Compound & System & Method & Remark & Result \\
\hline
SiH₃ adsorbate on a tetragonal MoSi₂(112) slab with Si termination and a pre-existing O adlayer of 12.1 atoms nm⁻² & 1.24 nm² cell & rev-vdW-DF2 & the surface itself rearranges; the layer has a lower arrangement that the search missed; may include a further rebuilding of the surface & shortest bond from adsorbate Si to surface Si 2.46 Å; shortest bond from adsorbate Si to surface Mo 2.67 Å; shortest bond from adsorbate H to surface Si 1.85 Å; longest Si-H bond length within the adsorbate 1.59 Å \\
atomic Si adsorbed on Si-terminated C54-TiSi2(111) & - & rev-vdW-DF2 & the surface itself rearranges & shortest bond from adsorbate Si to surface Si 2.36 Å; shortest bond from adsorbate Si to surface Ti 2.71 Å \\
cyclo[CH(SiCl2)CHCHCHCH] adsorbed on Si-terminated ZrSi2(021) (axes c < a < b) & - & rev-vdW-DF2 & - & shortest bond from adsorbate Si to surface Si 2.30 Å; shortest bond from adsorbate Cl to surface Zr 2.92 Å; shortest bond from adsorbate C to surface Si 1.99 Å; shortest bond from adsorbate C to surface Zr 2.86 Å; longest Cl-Si bond length within the adsorbate 2.14 Å; Si-C bond length within the adsorbate 1.92 Å \\
Si2 adsorbed on Si-terminated TaSi2(10-12) & - & rev-vdW-DF2 & the surface itself rearranges & shortest bond from adsorbate Si to surface Si 2.33 Å; shortest bond from adsorbate Si to surface Ta 2.56 Å; Si-Si bond length within the adsorbate 2.33 Å \\
SiH₃SiH₂SiH₂ on CH₂CHCH₂-covered, Si-terminated CoSi₂(111) (CH₂CHCH₂ coverage 6.3 nm⁻²) & 1.12 nm² cell & rev-vdW-DF2 & the surface itself rearranges; the layer rearranges into a higher form than its reference, and a lower one may exist; an adsorbed state may be short-lived; the search may have missed a lower arrangement of the layer & shortest bond from adsorbate Si to surface Si 2.28 Å; shortest bond from adsorbate Si to surface Co 2.55 Å; shortest bond from adsorbate H to surface Co 1.61 Å; longest Si-H bond length within the adsorbate 1.66 Å; longest Si-Si bond length within the adsorbate 2.38 Å \\
SiCl₂ adsorbed on the Si-terminated (112) surface of tetragonal WSi₂ & - & rev-vdW-DF2 & - & shortest bond from adsorbate Si to surface Si 2.28 Å; shortest bond from adsorbate Si to surface W 2.54 Å; Cl-Si bond length within the adsorbate 2.09 Å \\
SiCl adsorbed on Ru(0001) precovered with 15.7 Si per nm² & 1.02 nm² cell & rev-vdW-DF2 & the layer is metastable & shortest bond from adsorbate Si to surface Si 2.33 Å; Si-Cl bond length within the adsorbate 2.06 Å \\
SiF₂I–NiSi(010) adsorption system (nickel/silicon surface termination, Miller indices in the b < a < c setting) & - & rev-vdW-DF2 & - & shortest bond from adsorbate Si to surface Si 2.34 Å; shortest bond from adsorbate I to surface Ni 2.70 Å; longest F-Si bond length within the adsorbate 1.61 Å; Si-I bond length within the adsorbate 2.54 Å \\
Si(100)-(2×1) with one H on each dimer atom and adsorbed SiF₂ & coverage 0.85 per nm², intact & r²SCAN+rVV10 & at best metastable, as a reacted form is lower in r2SCAN+rVV10 & shortest bond from adsorbate Si to surface Si 2.89 Å; largest change in Si-F bond length on adsorption 0.009 Å \\
SiBrI(ads) on the mixed Sc–Si termination of ScSi(010) (unit cell edges c < a < b) & - & rev-vdW-DF2 & some starts fell apart, so it may be short-lived & shortest bond from adsorbate Si to surface Si 2.60 Å; shortest bond from adsorbate Si to surface Sc 2.73 Å; shortest bond from adsorbate I to surface Sc 3.02 Å; Br-Si bond length within the adsorbate 2.38 Å; Si-I bond length within the adsorbate 2.83 Å \\
cyclo[CH(SiH2)CHCHCHCH] adsorbed on Si-terminated TiSi(210) (axes b < c < a) & - & rev-vdW-DF2 & - & shortest bond from adsorbate Si to surface Si 2.27 Å; shortest bond from adsorbate Si to surface Ti 2.62 Å; shortest bond from adsorbate H to surface Ti 2.00 Å; longest Si-H bond length within the adsorbate 1.57 Å; Si-C bond length within the adsorbate 1.93 Å; longest C-C bond length within the adsorbate 1.50 Å \\
SiH adsorbed on Si-terminated HfSi(210) (axes b < c < a) & - & rev-vdW-DF2 & - & shortest bond from adsorbate Si to surface Si 2.41 Å; shortest bond from adsorbate Si to surface Hf 2.73 Å; shortest bond from adsorbate H to surface Hf 2.06 Å; Si-H bond length within the adsorbate 1.59 Å \\
cyclo[CH(Si)CHCHCHCH] adsorbed on Si-terminated NiSi2(111) & - & rev-vdW-DF2 & - & shortest bond from adsorbate Si to surface Si 2.34 Å; shortest bond from adsorbate Si to surface Ni 2.38 Å; shortest bond from adsorbate C to surface Si 1.96 Å; Si-C bond length within the adsorbate 1.97 Å; longest C-C bond length within the adsorbate 1.59 Å \\
SiH₃ adsorbed at the (011) face of PtSi with Si termination (axis convention b < a < c) & - & rev-vdW-DF2 & - & shortest bond from adsorbate Si to surface Si 2.35 Å; Si-H bond length within the adsorbate 1.49 Å \\
SiH₃/CoSi(100) adsorption system (Co/Si-terminated, precovered with 12.8 Si atoms nm⁻²) & 1.17 nm² cell & rev-vdW-DF2 & - & shortest bond from adsorbate Si to surface Si 2.35 Å; Si-H bond length within the adsorbate 1.50 Å \\